[v2-sregTM] AsC₂SeTi₄ in P6̄m2, neutral native Ti interstitial, 32-atom simulation cell: density of electronic states g(E) within roughly 0.4 eV on either side of the Fermi level = 0.390 states/eV per atom
[LDA] MAX-phase CGaMo₂, Ge-on-Ga substitution, 1 out of 8: density of electronic states g(E) within roughly 0.4 eV on either side of the Fermi level = 0.578 states/eV per atom
[LDA] α-SiZr(110) surface in Pnma, film 6.6 angstroms in thickness: work function φ = 4.16 eV
[DSH] AgF₆K in R3̄m: calculated largest eigenvalue gap in the neighborhood of the Fermi level = 5.798 eV, calculated energy gap between occupied and unoccupied states = 5.798 eV
[HISS] AlFe₃(100) surface in I4/mmm, film 4.0 angstroms in thickness (remark: doubtful: the run may have ended in a false, metastable or unconverged electronic or spin state): magnetic moment per atom = 2.12 μ_B/atom
[PBEsol] MoN₃Y(110) surface in Pmc2₁, film 12.1 angstroms in thickness: surface formation energy = 1.37 J m-2
[PBEsol] CuPt₂Ti in I4/mmm: B0 = 232 GPa
[M08-SO] Al₄AsP₂Sb in Amm2, neutral antisite Sb on the P sublattice, 48-atom simulation cell: calculated largest eigenvalue gap in the neighborhood of the Fermi level = 2.859 eV, calculated energy gap between occupied and unoccupied states = 2.859 eV
[rVV10] NPuTe in P4/nmm, neutral N vacancy defect, supercell size: 24 atoms, reference: pure elements: E_form = 1.21 eV
[r2SCAN] Al₂Pd₅Pt in I4/mmm (remark: doubtful: the cell and its end members may not have kept one structure): energy of mixing ΔE_mix (reference states: Pt₃Al and Pd₃Al, both in space group Pm3̄m) = -4.376 meV per atom
[PBEsol] As₂Ga₂In₅Sb₅ in R3m, neutral Sb vacancy defect (site 1 of 5), 42-atom simulation cell (remark: doubtful: it relaxed to a cell whose proportions differ from the given one's by over 8%): density of electronic states g(E) within roughly 0.4 eV on either side of the Fermi level = 0.138 states/eV per atom
[CHGNet 0.3.0 (machine-learned potential)] CoW(112̄0) surface in R3̄m, film 4.0 angstroms in thickness: surface formation energy = 2.29 J m-2
[PBEsol+SOC] CuMnSe₃Sr(010) surface in P2₁/m, film 3.9 angstroms in thickness: calculated VBM–CBM gap = 0.00 eV
[PBEsol] Pd₅Sn₂(110) surface in Ibam, film 11.5 angstroms in thickness: surface formation energy = 1.21 J m-2
[PBEsol] S₂Te₂Y₃ in C2/m: B0 = 56 GPa
[HSE06] InPd₂Zr(110) surface in P4/mmm, film 9.6 angstroms in thickness: work function φ = 4.10 eV
[HSEsol] C₃NH₅Br, I-on-Br substitution in a sheet, 1 out of 4: calculated largest eigenvalue gap in the neighborhood of the Fermi level = 4.529 eV, calculated energy gap between occupied and unoccupied states = 4.529 eV
[r²SCAN+D3(BJ)-ATM] LaNa₂SbTe₄ in P2/m: cell volume per atom = 32.7 Å3/atom
[r²SCAN+SOC] Ru₄V₅W in P4/mmm (remark: doubtful: it includes the strain energy of another functional's geometry): ΔEf = -0.27 eV per atom
[optB88-vdW] Cl₄Cs₂I₂Nb(100) surface in I4/mmm, film 7.7 angstroms in thickness (remark: doubtful): work function φ = 4.55 eV
[HSEsol] TiZn6 in R-3m, neutral Zn vacancy (next to 1 Ti and 10 Zn), 28-atom cell: density of electronic states g(E) within roughly 0.4 eV on either side of the Fermi level = 0.334 states/eV per atom
[PBEsol] CdTe₄Zn₃ in P4̄m2, Bi-on-Te substitution (next to 2 Cd and 2 Zn), 1 out of 16 (remark: doubtful): ΔE_sub = 1.68 eV
[MS-B86bl] MgO₄Os in Cmmm (remark: doubtful: the gap is so narrow that the bands may be inverted): electron effective mass = 3.38 m0
[HSE06] Bi₂CdK₄ in R3̄m, neutral Cd vacancy defect, 28-atom simulation cell (remark: doubtful): calculated largest eigenvalue gap in the neighborhood of the Fermi level = 0.455 eV
[BEEF-vdW] In₂NiRh₄Zn in P4/mmm, Ag-on-Zn substitution, 1 out of 4 (remark: doubtful: it includes the strain energy of another functional's geometry): ΔE_sub = 1.28 eV
[PBEsol] FePtSc₂(110) surface in P4/mmm, film 6.7 angstroms in thickness: surface formation energy = 1.89 J m-2
[PBEsol] AlNi₂Sc in Fm3̄m, Co-on-Ni substitution, 1 out of 16: density of electronic states g(E) within roughly 0.4 eV on either side of the Fermi level = 0.649 states/eV per atom
[PBEsol] CuHf₂LaN₄ in Cmcm, As-on-N substitution (next to 4 Hf), 1 out of 16 (remark: doubtful: two programs disagree under PBEsol): ΔE_sub = 2.80 eV
[PBEsol] HfO₃Sr in Pnma, Y-on-Sr substitution, 1 out of 8: ΔE_sub = 1.18 eV
[MACE-MPA-0 (machine-learned potential)] Mg3NbCo8 in P3m1, neutral Nb-on-Co antisite (site 4 of 4), 36-atom cell, from the pure elements: E_form = 0.92 eV
[HSE06] La₄STe₃ in R3̄m: calculated VBM–CBM gap = 0.00 eV
[WC] Ag₂Au₈InSn in C2/m (remark: doubtful: it includes the strain energy of another functional's geometry): ΔEf = -0.09 eV per atom